[HSE] Mg2OS in Pmmn: theoretical smallest valence-to-conduction band separation at the same k-point = 4.37 eV